formula, space group, case, functional, remark, result
epsilon-TiO, -, -, r2SCAN, doubtful, electronic density of states near the Fermi level (within about 0.2 eV) 0.098 states/eV per atom
WMoN2, P3m1, -1% biaxial strain in the (10-10) plane, PBEsol, -, electronic density of states near the Fermi level (within about 0.2 eV) 0.333 states/eV per atom; E_strain 5.046 meV/atom; mean in-plane stress σ∥ (positive = tensile) -8.125 GPa
BaFe2S4, I4/m, -0.5% uniaxial strain along [001], PBE, "doubtful: the average over energy may be far from the value at the Fermi level itself, and can even change the other way", electronic density of states near the Fermi level (within about 0.2 eV) 0.797 states/eV per atom
trigonal VReS3Te, "P3m1, No. 156", -, PBE+D3(BJ), -, electronic density of states near the Fermi level (within about 0.2 eV) 0.706 states/eV per atom; spin polarisation of the electronic states near the Fermi level -28.24 %; maximum local spin moment 0.601 Bohr magnetons
zinc-blende FeN, F-43m, -, WC, -, electronic density of states near the Fermi level (within about 0.2 eV) 0.638 states/eV per atom; Fermi velocity averaged over the Fermi surface 3.728 10⁵ m/s
tetragonal WCo3PtNi3, "P-4m2, No. 115", +2% axial strain along [110] at fixed cross-section, PBEsol, -, electronic density of states near the Fermi level (within about 0.2 eV) 1.100 states/eV per atom; spin polarisation of the electronic states near the Fermi level -45.31 %; maximum local spin moment 0.953 Bohr magnetons; E_strain 6.113 meV/atom; σ_uniaxial (tensile > 0) 8.489 GPa
Ta3Nb2C5, Cm, +1.5% uniaxial strain along [001], PBE, -, electronic density of states near the Fermi level (within about 0.2 eV) 0.818 states/eV per atom
A15 V3Ge, -, -, AM05, -, electronic density of states near the Fermi level (within about 0.2 eV) 1.556 states/eV per atom